Calculated properties

Crystal  Symmetry  System  Theory  Remark  Lowest principal value of the saddle's elastic dipole less the ground state's orientation average (positive if it expands the crystal) [eV]  Middle principal value of the saddle's elastic dipole less the ground state's orientation average (positive if it expands the crystal) [eV]  Highest principal value of the saddle's elastic dipole less the ground state's orientation average (positive if it expands the crystal) [eV]
body-centered cubic tantalum  -  Au–vacancy pair moving on the Ta sublattice, path: the lowest for long-range travel  RPBE  the same calculation in PBEsol missed its lab check  0.0  3.6  3.6
o-hafnium oxide  Pca2_1  Si_i migration, path: the lowest for long-range travel along one line, charge +4  HSE06  a rival form or path lies close; not checked against measurements  -18.9  -4.6  13.0
β-gallium oxide  C2/m  F–vacancy pair moving on the O sublattice, path: the lowest for long-range travel along one line, charge +1  PBEsol  a rival form or path lies close; not checked against measurements  -3.6  7.5  18.5
sinoite (disilicon dinitride oxide)  -  H_i migration, path: the lowest for long-range travel along one line, charge -1  HSE06  a rival form or path lies close; not checked against measurements  -8.3  -3.4  -1.3